First-principles data

| formula | case | functional | remark | result |
|---|---|---|---|---|
| a-HfO2 slab with 6.7 surface OH per nm² | reaction O-H* + HfCl4 → O-HfCl3* + HCl at a full inhibitor layer of trimethoxy(phenyl)silane (bound by SiPh(OMe)3 + H* → SiC8H11O2* + CH4O; 2.5 per nm²), lateral cell area: 1.19 nm² | ωB97M-V//r2SCAN+rVV10 | not checked against measurements; one patch of a glass that a learned potential made; other bonds change too | E(adsorbed products) − E(separated reactants) 0.00 eV; E(separated products) − E(separated reactants) 0.02 eV |
| splitting of CHNH* into co-products CH* and NH* on the (111) face of rhodium | - | optB88-vdW//rev-vdW-DF2 | not checked against measurements | ΔE_r (each adsorbed species calculated separately) -0.59 eV |
| a-SiO2 slab with 4.1 surface OH per nm² | reaction O-[C8H11O2Si]* + HfCp(NMe2)3 → O-Hf(C5H5)(NMe2)2* + [C8H11O2Si]NMe2 (HfCp(NMe2)3 = (cyclopentadienyl)tris(dimethylamido)hafnium) at a full inhibitor layer of trimethoxy(phenyl)silane (bound by SiPh(OMe)3 + H* → SiC8H11O2* + CH4O; 2.1 per nm²), less one molecule per cell,, lateral cell area: 1.45 nm² | ωB97M-V//r2SCAN+rVV10 | not checked against measurements; one patch of a glass that a learned potential made; the reference layer relaxed to a lower form; the slab has a lower form | E(adsorbed products) − E(separated reactants) -0.29 eV; E(separated products) − E(separated reactants) 0.02 eV |
| splitting of Co(CH3)Cl* into co-products CoCl* and CH3* on the (0001) face of cobalt | - | r2SCAN+rVV10//rev-vdW-DF2 | this method puts whole depositions too far uphill | ΔE_r (each adsorbed species calculated separately) -0.16 eV |
| Ta(NH2)Br3* → TaBr3* + NH2* on the N-terminated ε-TaN(10-11) surface | - | optB88-vdW//rev-vdW-DF2 | this method puts whole depositions too far uphill | ΔE_r (each adsorbed species calculated separately) -0.50 eV |
| Cl transfer from adsorbed SiCl3OC(CH3)(CHC(CH3)(O)) to the Si-terminated PtSi(011) surface (lattice constants b < a < c) to give SiCl2OC(CH3)(CHC(CH3)(O))* and Cl* | - | r2SCAN+rVV10//rev-vdW-DF2 | not checked against measurements; a lower, chelated state may have been missed | ΔE_r (each adsorbed species calculated separately) -1.47 eV |
| amorphous hydrogenated silicon carbide (a-SiC:H) containing 42 at.% hydrogen (Si40C44H60 model) | reaction Si-Si + H2 → Si-H + H-Si of one molecule with one Si-Si bond, mean from a sample of 3 typical bonds | r2SCAN on r2SCAN+rVV10 geometries | the same calculation in r2SCAN+rVV10 missed its lab check on reaction energies; the glass is a bond-switching model | product-state energy with the free molecule plus empty glass as the zero of energy (negative = more stable) 0.76 eV |
| (001)-(2×1) surface of Si0.75Ge0.25 strained to silicon (−1.0%), hydrogen-terminated away from the reaction site | reaction Cl* + H* → HCl(g) (recombinative desorption) at the two atoms of one dimer (Ge-Cl and Ge-H), 2.36 nm² slab cell | r2SCAN+rVV10 | not checked against measurements; one random arrangement of the alloy | E_rxn to fully separated products 2.17 eV; reaction energy ΔE before by-product desorption, products adsorbed 1.86 eV; energy of desorption of the gaseous product 0.31 eV |
| bare (110) face of tungsten | reaction [CH3S]* + HfCl4 → Cl* + [CH3S]HfCl3 at a full inhibitor layer of methanethiol (bound by MeSH → CH3S* + ½ H2; 8.1 per nm²), less one molecule per cell,, lateral cell area: 1.48 nm² | rev-vdW-DF2//r2SCAN+rVV10 | not checked against measurements; the reference layer relaxed to a lower form | E(separated products) − E(separated reactants) 1.01 eV |
| surface reaction cyclo[C(CCH)CHCHCHCH](ads) → cyclo[C(CCH)CCHCHCH](ads) + H(ads) on IrAl(110) with mixed Al/Ir termination | - | r2SCAN+rVV10//rev-vdW-DF2 | not checked against measurements | ΔE_r (each adsorbed species calculated separately) -0.16 eV |
| Si(110) with a single hydrogen atom chemisorbed on each first-layer silicon atom | etch step (*Si)SiF3 + HF(g) + HF(g) → *SiH + HF(g) + SiF4(g) (HF breaking the last Si-Si back bond, with a second HF as the proton's relay; once the site has reacted with 2 HF), periodic slab with a lateral area of 1.25 nm² | HSE06-D3(BJ)//r2SCAN+rVV10 with a CCSD(T) cluster correction | not checked against measurements; may include the relief of strain in an etched pit | net energy change from isolated reactants to isolated products -2.66 eV; energy of reaction from infinitely separated reactants to surface-bound products prior to desorption -3.09 eV; total desorption energy of the two gaseous products 0.42 eV |
| surface reaction Al(CH3CH(CH2)CH3)F2(ads) → AlF2(ads) + CH3CH(CH2)CH3(ads) on CoAl(110), Al/Co-terminated | - | optB88-vdW//rev-vdW-DF2 | this method puts whole depositions too far uphill | ΔE_r (each adsorbed species calculated separately) 0.02 eV |
| otherwise H-covered 4H-SiC(000-1) | reaction SiHCl(g) → SiHCl* (addition to dangling bonds; one Si atom bonds to the bare site) at a bare C atom, a neighbouring C bears H, 0.98 nm² cell | HSE06-D3(BJ)//r2SCAN+rVV10 | not checked against measurements | energy of the product relative to the separated reactants -3.31 eV |
| dissociation of adsorbed Ti(NH2)I2 into adsorbed Ti(NH)I2 and H on the N/Ti-terminated TiN(100) surface | - | rev-vdW-DF2 | this method puts whole depositions too far uphill | ΔE_r (each adsorbed species calculated separately) 0.40 eV |
| MoO(NH)(OH)Cl* → MoO(OH)Cl* + NH* on the Mo/N-terminated β-Mo2N(001) surface | - | optB88-vdW//rev-vdW-DF2 | this method puts whole depositions too far uphill | ΔE_r (each adsorbed species calculated separately) 0.30 eV |
| hydrogenated amorphous silicon carbon nitride (SiCN:H) with 21 at.% H (model composition Si46N32C26H28) | reaction Si-C + HF → Si-F + H-C of one molecule with one Si-C bond, attack on Si bonded to 2 N and 2 C, cleaving one typical 1.91 Å bond to C that carries 1 H and 3 Si, at 97°, 112° and 127° to that bond | rev-vdW-DF2 on r2SCAN+rVV10 geometries | the same calculation in r2SCAN+rVV10 missed its lab check on reaction energies; the glass is a bond-switching model; this glass's gap and easiest reactions may be those of defects | product-state energy with the free molecule plus empty glass as the zero of energy (negative = more stable) 0.66 eV |